Computed values

shorted metal-ferroelectric-metal structure of Pca2_1 Hf0.5Zr0.5O2(001) with Mo(110) as top and bottom electrodes, 8 cation planes thick, ordered alloy, bcc Mo strained to fit the film, abrupt single-domain model, polarization counted from cubic fluorite, with 1/2 O removed and 1/2 F added for each outermost cation at its top interface, polarized toward the top interface, at the interface that the polarization points away from by r2SCAN+rVV10 (remark: not checked against measurements) → areal density of contacts between oxygen in the film and molybdenum in the electrode 18.9 per nm², minimum distance between O in the film and Mo in the electrode 2.07 angstrom, average length of interfacial contacts between O atoms of the film and Mo atoms of the electrode 2.18 angstrom, areal density of contacts between hafnium in the film and molybdenum in the electrode 12.6 per nm², minimum distance between Hf in the film and Mo in the electrode 2.94 angstrom, average length of interfacial contacts between Hf atoms of the film and Mo atoms of the electrode 3.41 angstrom